Sb4 Zr3 in I4/mmm, #139, Nb<sub>Zr</sub> defect (14-fold site), 1 out of 15 / mBEEF / DOS near E<sub>F</sub> (about ±0.4 eV): 0.531 states/eV per atom
Al1 Ga4 Y1 in Pmma, #51, neutral Al<sub>i</sub> defect, 48-site supercell, all Δμ = 0 relative to the elemental phases / PET-OMAD-S (machine-learned potential) / formation enthalpy: -0.22 eV
As2 Ba1 O11 Ta2 in R-3m, #166, Ge<sub>As</sub> defect, dopant: Ge, 12.5% / sX-LDA (remark: doubtful: the cell's symmetry or starting geometry may have kept it from a lower structure) / largest local spin magnetic moment μ<sub>spin</sub>: 0.815 Bohr magnetons
La3 N6 W2 in I4/mmm, #139 / HSE06 / DOS near E<sub>F</sub> (about ±0.4 eV): 0.265 states/eV per atom
tetragonal spinel NiRh<sub>2</sub>O<sub>4</sub>, As<sub>O</sub> defect, 1 out of 16 / r2SCAN / total spin moment per cell: 6.984 Bohr magnetons / largest local spin magnetic moment μ<sub>spin</sub>: 1.586 Bohr magnetons
Ag1 C3 Ti4 in P6<sub>3</sub>/mmc, #194 / r2SCAN+SOC (remark: doubtful: it includes the strain energy of another functional's geometry) / heat of formation: -0.83 eV per atom
Al3 Ti1 in R-3m, #166, neutral Al<sub>Ti</sub> defect, 36-atom supercell / PBEsol / DOS near E<sub>F</sub> (about ±0.4 eV): 0.512 states/eV per atom
Fe3 Rh1 Zr2 in P6<sub>3</sub>/mmc, #194, neutral v<sub>Fe</sub> defect, 36-site supercell, all Δμ = 0 relative to the elemental phases / MACE-MPA-0 (machine-learned potential) / formation enthalpy: 2.15 eV
Al5 Cu1 Ir1 Ni3 in P4mm, #99, neutral v<sub>Ni</sub> defect (next to 8 Al), 40-atom supercell / r2SCAN / mean radial shift ⟨Δr⟩ of the defect's first neighbours (negative if inward): -0.057 angstrom / maximum atomic displacement in the host lattice: 0.062 angstrom
Ba2 In1 O6 Os1 in Fm-3m, #225, neutral Ba<sub>In</sub> defect, 40-site supercell, all Δμ = 0 relative to the elemental phases / HSE06 (remark: not the ground state; doubtful: it includes the strain energy of another functional's geometry) / formation enthalpy: 1.55 eV
Se4 Te2 Zr3 in C2/m, #12, nanosheet, 1-layer / r2SCAN (remark: doubtful: it includes the strain energy of another functional's geometry) / heat of formation: -1.39 eV per atom
As7 Ga1 In6 in Cm, #8, Te<sub>As</sub> defect (site 3 of 7), 1 out of 21 / r2SCAN / unit-cell parameter a: 7.442 angstrom / lattice parameter b: 4.325 angstrom / lattice constant c: 24.68 angstrom / ⟨d⟩ from the doped site to its 4 NNs: 2.897 angstrom / per-atom volume change ΔV/V<sub>0</sub>: 1.982 %
C2 Hf3 Si1 in P6<sub>3</sub>/mmc, #194 / HSE06 / elastic constant C<sub>33</sub>: 353.7 GPa / elastic constant C<sub>44</sub>: 154.3 GPa / ν<sub>H</sub>: 0.206
ZrVCu2Ga4 in P4mm / BEEF-vdW (remark: doubtful: a missing or small moment may come from starting with too little spin, or none) / DOS near E<sub>F</sub> (about ±0.4 eV): 0.578 states/eV per atom
(010)-oriented Ca5 Se6 Sr1 surface in C2/m, #12, film thickness 6.3 Å / HISS / calculated E<sub>gap</sub>: 2.18 eV
Mg1 S4 Zn3 in Cm, #8 / PBEsol / volume: 20.0 Å^3/atom
RbBiF6 in R-3, neutral O interstitial, 24-atom cell / LDA (remark: doubtful) / calculated largest energy gap near the Fermi level: 2.781 eV
Mg1 S4 Se4 Zn7 in P1, #1, neutral v<sub>Zn</sub> defect (site 4 of 7), 32-site supercell, all Δμ = 0 relative to the elemental phases / r2SCAN+D3(BJ) (remark: doubtful: it includes the strain energy of another functional's geometry) / formation enthalpy: 3.96 eV
K6Fe2O5 in Cm, neutral K vacancy (4-fold site), 26-atom cell / r2SCAN / total spin moment per cell: 1 Bohr magnetons / largest local spin magnetic moment μ<sub>spin</sub>: 3.309 Bohr magnetons
B2 K4 Li1 Na1 P4 in Cm, #8 / r2SCAN / elastic Debye temperature θ<sub>D</sub>: 277.3 K
(10-10)-oriented Ga1 Mg2 surface in P-62m, #189, film thickness 4.7 Å / vdW-DF2 (remark: doubtful: it includes the strain energy of another functional's geometry) / surface energy γ: 0.44 J/m2
Co1 Cr1 P2 in Pmc2<sub>1</sub>, #26 / WC / magnetic moment: 0.23 μ_B/atom
Nb7 P8 Ta1 in Cmm2, #35, neutral Ta<sub>Nb</sub> defect (site 3 of 4), 32-atom supercell / PBEsol / DOS near E<sub>F</sub> (about ±0.4 eV): 0.246 states/eV per atom
(100)-oriented matlockite-type BaFI surface, film thickness 13.8 Å / PET-OMAD-S (machine-learned potential) / surface energy γ: 0.32 J/m2